Computed values

the study of a defect (r²SCAN+rVV10, along one configuration coordinate) run on Mg2ZnTe3 (Cc), Sb on Te's site finished: defect's Huang-Rhys factor = 13.4, room-temperature width of the acceptor's emission band = 0.33 eV
the study of a defect (r²SCAN+rVV10, along one configuration coordinate) run on orthorhombic GaTeCl (Pnnm), substitutional Zn on the Ga site finished: defect's Huang-Rhys factor = 53.0